According to LAK on r²SCAN geometries, an O atom (bonded to 1 Ga and 3 Zn at 1.91 to 2.07 Å) in amorphous InGaZnO_x (In/Ga/Zn molar ratio 1/1/2) (pristine, quenched model 8) (remark: such values missed their lab check; a learned potential made the glass; the sign means little, as η is near 1) has a ¹⁷O quadrupole coupling constant (C_Q) of -3.08 MHz.

According to HSE06 hybrid DFT, the Ru_Ti defect in tetragonal strontium titanium oxide [No. 140] (charge +1, spin 3/2, about C1 symmetry, nucleus: Ru with 6 O at 1.90 to 1.96 Å, part of the defect and with the most spin) (remark: transition-metal guests' couplings missed their lab check; some of the distortion may be the host's own; the orbital term is left out, and may be large) has a ¹⁰¹Ru A-tensor principal component (smallest in magnitude) of 68.9 MHz, an A(¹⁰¹Ru) principal component of intermediate magnitude of 69.0 MHz, a ¹⁰¹Ru HFC principal value A_i (largest in magnitude) of 69.2 MHz and a core-polarization contribution to the ¹⁰¹Ru Fermi-contact hyperfine term of 20.2 MHz.

According to r²SCAN+rVV10, the band of the Pt-C stretch of CH3 bonded to Pt (mixed with the Pt-C stretch of CH3 bonded to two Mo and Pt; one mode per cell) at the reacting site after the step Pt(MeCp)Me3 → Pt(MeCp)Me2* + Me* on bare Mo(110) (1.1 nm² cell) (remark: other bonds also changed, which the equation doesn't show; the product may have lower forms) has a bond length averaged over the stretching bonds of 2.112 angstrom, a Cartesian interatomic force constant along the bond of 7.6 eV/Å² and a relative weight of the specified vibration in the band of 65 %.

At the HSE06 hybrid DFT level, interstitial-type Cl defect near the boundary of non-crystalline HfO2 on non-crystalline InGaZn4O7 (3.2 Å into the amorphous InGaZn4O7 from interface 2, bonded to 3 Hf + 1 In + 1 Zn at charge +3, bonded to 2 Zn at charge -1) (remark: one site in one model; its depth differs with its charge) shows a total spin magnetization in charge state +3 of 0.00 μ_B, a shortest bond length of the Cl atom, to Zn, charge state +3 of 2.542 angstrom and a q_IAO(Cl), charge state +3 of -0.30 e.

At the r²SCAN+rVV10//rev-vdW-DF2 level, the elementary step Rh(CH2CHCH2)(CO)2* → Rh(CO)2* + CH2CHCH2* over the Al/Rh termination of RhAl(110) after deposition of 15.8 Al atoms per nm² (supercell area of 1.01 nm²) (remark: the same calculation in rev-vdW-DF2 missed its lab check on clean surfaces' barriers; the surface itself rearranges; DFT didn't follow the whole path; the saddle is mainly another motion than the bond's breaking) shows a forward activation barrier from the adsorbed reactant of 0.10 eV and an E_TS − E(gas-phase reactant) of -1.81 eV.

At the optB86b-vdW level, a bilayer of GaSe-type GaInTe2 (Te-Ga-In-Te from the bottom) midway between AbbA BccB and AbbA CaaC stacking (sites lettered from the bottom, anions in capitals) (remark: not checked against measurements) shows an electrostatic potential step Δφ across the slab (vacuum above minus below) of -184.6 mV.

At the LAK on r²SCAN geometries level, an O atom (bonded to 1 In, 1 Ga and 1 Zn; 3.32 Å from the defect) at an O vacancy (charge 0; the missing O was bonded to 2 In and 2 Ga; nearest metals Ga at 1.8 Å, In at 1.9 Å, Ga at 2.4 Å, In at 2.6 Å and Ga at 3.4 Å) in a-InGaZnO4 at a low density of 5.53 g/cm³ (remark: such values missed their lab check; a learned potential made the glass) shows a ¹⁷O quadrupole coupling constant (C_Q) of 4.90 MHz.

At the r²SCAN+rVV10 level, an adatom of Sn on free-standing monolayer 1T-PtSe2 (remark: depends on the cell's size; not checked against measurements) shows a binding energy of the free neutral atom to the sheet (positive if bound) of 2.16 eV.

According to r2SCAN meta-GGA, an O atom (neighbours Ga at 1.91 Å (which has 4 O), Ga at 2.06 Å (5 O), In at 2.24 Å (6 O), In at 2.30 Å (5 O); 2.44 Å from the defect) at an O vacancy (charge 0; the missing O was bonded to 2 In and 1 Ga; nearest metals In at 1.9 Å, In at 2.1 Å, Ga at 2.1 Å, In at 3.4 Å and In at 3.5 Å) in amorphous oxide of In and Ga in the atomic ratio 3:1 (remark: such values missed their lab check; a learned potential made the glass; it may ionize in a larger cell) has a ¹⁷O quadrupole coupling constant (C_Q) of -1.74 MHz and an EFG asymmetry parameter η of 0.05.

At the r2SCAN meta-GGA level, an O atom (bonded to 1 In and 3 Zn; 2.81 Å from the defect) at interstitial H (charge -1; as H on metal; nearest metals Zn at 1.7 Å, Zn at 1.7 Å, Zn at 1.7 Å, Zn at 3.3 Å and Zn at 3.4 Å) in amorphous oxide of In and Zn in the atomic ratio 1:5 (remark: not checked against measurements; a learned potential made the glass; usually not the lowest form at this charge; without the cell's charged background, about 0.2 eV higher per unit of positive charge; with the core hole its sign may differ) shows an initial-state chemical shift of the O 1s binding energy from its mean in the defect-free film of -0.07 eV and an O 1s binding energy shift without final-state effects, relative to the same atom in the absence of the defect of -0.11 eV.

At the DFT-LDA level, cubic (B1) Al0.75Sc0.25N with 2.08% cation-site Si and 2.08% anion-site C substitution (zero pressure, one Al35Sc12SiCN47 SQS) (remark: not checked against measurements) shows an a-axis length of 4.138 angstrom.

According to rev-vdW-DF2, solid W(C9H14N2)(CO)5 (C9H14N2 has SMILES C=CCN1[C-]=[N+](CC=C)CC1) (P21/c molecular crystal with 4 formula units in the primitive unit cell) (remark: this method missed its lab check on differences between like compounds) has a change in zero-point vibrational energy (ZPVE) upon sublimation of -4.9 kJ/mol.

According to HSE06 hybrid DFT, a nearest-neighbor V_Al–Zn_Al pair in α-aluminium oxide [No. 167] (charge -2, spin 1, about C1 symmetry, nucleus: O with 3 Al at 1.87 to 1.93 Å, with the most spin) has an isotropic part of the ¹⁷O hyperfine tensor of -25.8 MHz, a ¹⁷O dipolar hyperfine coupling T (A∥ = a_iso + 2T) of -61.3 MHz, a ¹⁷O quadrupole coupling constant of -13.1 MHz, an EFG asymmetry parameter η of 0.20, a net unpaired spin inside the atomic Voronoi polyhedron of 0.787 electrons and a PAW-sphere s spin population of the atom of 0.012 electrons.

At the PBEsol ΔSCF on r²SCAN+rVV10 geometries level, a C atom (bonded to 3 H and N; one of 4 alike) of intact adsorbed Hf(NEtMe)4 on bare monoclinic HfO2(-111) (coverage 0.76 per nm²) (remark: not checked against measurements) shows a core-level shift of C 1s, referenced to C bonded to 3 H and N in isolated Hf(NEtMe)4, mean of 4 such atoms of -0.70 eV.

According to HISS, the Si_Hf defect in ordered Hf0.5Zr0.5O2 [No. 7] (μ_tot(q = 0) = 0 μB, μ_tot(q = -1) = 1 μB, q = 0 in a metastable atomic configuration) (remark: such values missed their lab check) has a relaxation energy in charge state 0, from the equilibrium geometry of charge state -1 of 2.32 eV.

At the ωB97X-D3(BJ) level, the O-atom transfer IrCl(CO)2(g) + N2O(g) → IrOCl(CO)2(g) + N2(g) (remark: a ground state's spin is unsure) shows a change in entropy from reactants to products at 298 K and 1 bar of 9.8 J/(mol K) and a ZPE contribution to the enthalpy of reaction of -11.2 kJ/mol.

According to PBEsol ΔSCF on r²SCAN+rVV10 geometries, a surface Si atom (bonded to 3 C, and to C and Zn of the adsorbate; 0.1 Å below the adsorbate-free surface's top heavy atom) beside reacted ZnEt2 (split into C2H5Zn (on C and Si) and C2H5 (on Si)) on clean (11-20) surface of the 4H polytype of SiC (adsorbate coverage of 0.93 per nm²) (remark: its lab check passed, but had no case like this; other products may be lower) has a Si 2p3/2 binding energy (referenced to the vacuum level of the adsorbate-free surface, calibrated to one measured line) of 105.59 eV and a ΔE_B(Si 2p3/2) relative to the substrate line of 0.02 eV.

At the DFT-LDA level, an antiparallel CdI2-type ZnBr2 bilayer, AbC AcB → AbC BaC interlayer sliding (stacking order: bottom → top, anions: uppercase) (remark: not checked against measurements) shows a fixed lattice constant (a = a_monolayer) of 3.654 angstrom, an electrostatic potential step change (top − bottom, in vacuum) of -14.4 mV, a magnitude of ΔP_2D/2 on switching (out-of-plane dipole per unit area) of 0.064 pC/m, an interlayer sliding barrier of 10.33 meV per unit cell, a barrier height per unit area along the sliding path of 0.893 meV/Å^2 and a τ_max for interlayer sliding of 215 MPa.

According to DD-r²SCAN, C on Si's site next to C on Si's site in alpha-quartz SiO2 [P3221] (in its lowest form at each charge) (remark: the supercell may bias an open shell's anisotropy; not checked against measurements) has a slope of defect formation energy vs. (001) biaxial tensile strain, charge state +1, Fermi level at VBM of 134 meV/%, a strain derivative of the defect formation energy for uniaxial stress along [100] (tensile strain positive), charge state +1, E_F at the VBM, minimum over defect orientations of 18 meV/% and a max. dE_f/dε over orientations (uniaxial stress ∥ [100], tensile ε > 0, q = +1, E_F = E_VBM) of 90 meV/%.

According to harmonic transition-state theory on r²SCAN+rVV10//rev-vdW-DF2, the reaction Rh(acac)(cod)* → Rh(acac)* + cod* on Rh(111) precovered with 7.6 O per nm² (1.57 nm² cell, acac: acetylacetonate, cod: 1,5-cyclooctadiene) (remark: the same calculation in rev-vdW-DF2 missed its lab check on clean surfaces' barriers; the layer rearranges into a higher form than its reference, and a lower one may exist; the layer has a lower arrangement that the search missed; the search may have missed a lower arrangement of the layer; only an estimate, as no saddle converged; the slab's lower magnetic state isn't used; may be too fast, as any rise to the separated fragments isn't counted) has a lg(k_fwd/s⁻¹) at 200 °C of -2.9, a lg(k_fwd/s⁻¹) at 300 °C of 0.0 and a lg(k_fwd/s⁻¹) at 400 °C of 2.1.

At the HSE06 hybrid DFT level, interstitial oxygen near the interfaces of SiO2 with the two polar faces of GaN (5.1 Å into the GaN from interface 2, the N face, (000-1), of GaN against SiO2, bonded to 4 Ga at charge +2, bonded to 3 Ga at charge -2) (remark: one site in one model; this method missed its lab check) shows an isotropic 14N hyperfine parameter at the most spin-polarized atom in charge state -1 of 23.7 MHz.

According to r2SCAN meta-GGA, a nearest-neighbor V_O–Al_Si pair in hafnon (hafnium orthosilicate) (ground-state configuration in each charge state) (remark: the pair may not be bound; not checked against measurements) has a relaxation volume (charge state -1, electron reservoir at the VBM) of 0.8 Å3, a relaxation volume (charge state -1, electron reservoir at the CBM) of -3.1 Å3, a slope of defect formation energy vs. (001) biaxial tensile strain, charge state -1, Fermi level at VBM of 21 meV/%, a strain derivative of the defect formation energy for uniaxial stress along [100] (tensile strain positive), charge state -1, E_F at the VBM, minimum over defect orientations of -4 meV/% and a max. dE_f/dε over orientations (uniaxial stress ∥ [100], tensile ε > 0, q = -1, E_F = E_VBM) of 24 meV/%.

According to rev-vdW-DF2, a bilayer of GaSe-type Ga2SSe (S-Ga-Ga-Se from the bottom) on ZrS2 in AbC AccA stacking (stacking sequence read from the bottom up, capital letters denote anions, lattice-matched by strain) (remark: not checked against measurements; sensitive to the choice of valence shells) has an interlayer distance between facing atomic planes of 3.019 angstrom.

At the HSE06 on r²SCAN geometries level, Ni on Ga's site at the P core of the perfect 60° dislocation in GaP (gallium(III) phosphide) [No. 216] (Burgers vector 1/2⟨110⟩, line along ⟨110⟩, glide plane (111), core structure: glide set, with a 5/7 ring and a single period, one defect per 15.4 Å of line) (remark: not checked against measurements; includes the potential of a charged line, which depends on the cell) shows a core-site defect level (+1/-1) above bulk E_v of 1.20 eV.